Calculated properties

α-quartz silicon(IV) oxide [P3₂21], complex formed by interstitial Cu and Hf at the Si position (Cuᵢ–Hf_Si), charge +2, spin 1/2, about C1 symmetry, nucleus: Si with 4 O at 1.57 to 1.68 Å, 2.77 Å from the atom with the most spin; r2SCAN on HSE06 geometries (remark: the isotropic part lacks core polarization); A_iso(²⁹Si) 4.42 MHz; A_dip(²⁹Si) (A∥ = A_iso + 2A_dip) -0.46 MHz